Simulation summary

When OsC2 (space group No. 71) (on the lattice of OsB2) is calculated with r2SCAN meta-GGA, the density of states within about 0.4 eV of the Fermi level is 0.277 states/eV per atom, the Drude plasma energy (mean over directions) is 4.959 eV and the resistivity times mean free path, ρλ (mean over directions) is 12.13 10⁻¹⁶ Ω m².